First-principles data

We ran r²SCAN on the Zr_Cu-C_i pair in Cu [Fm-3m, no. 225] (separated by 2.10 Å, 4 host atoms adjacent to both, 5 Cu around C, 108-site supercell) and found that its excess relaxation volume of the pair over the two separated defects combined is 1.2 Å^3, its largest displacement among the host lattice atoms is 0.23 Å, its Zr Bader charge is 1.58 e, its closest Zr-Cu contact is 2.59 Å, its distance of the zirconium atom from its nominal lattice position is 0.17 Å and its C Bader charge is -1.13 e.